{"formula": "PtSbSe", "sg": "P3m1, #156", "case": "Ge_{Sb} center, sublattice concentration 1/9", "xc": "DFT-r2SCAN", "lattice constant a [Å]": 3.912, "lattice constant c [Å]": 4.985, "mean distance from the doped site to its 3 nearest neighbours [Å]": 2.419, "change in volume per atom [%]": -0.196}
{"formula": "wurtzite BP", "case": "Pd_{B} center, sublattice concentration 1/36", "xc": "PET-OMat-S (machine-learned potential)", "substitution energy [eV]": 3.06}
{"formula": "gamma-InSe", "sg": "R3m, #160", "case": "W_{In} center (site 2 of 2), sublattice concentration 1/14", "xc": "DFT (LDA)", "remark": "doubtful: the moment doesn't fit the electron count, so bands are partly filled on this k-mesh", "calculated gap between filled and empty levels [eV]": 0.000}
{"formula": "ScNi6P4", "sg": "P-6m2, #187", "case": "neutral v_{P} center (6-fold site), cell size N_atoms = 33", "xc": "DFT-r2SCAN", "mean outward shift of the defect site's first shell of neighbours [Å]": 0.092, "largest shift of a host atom [Å]": 0.123}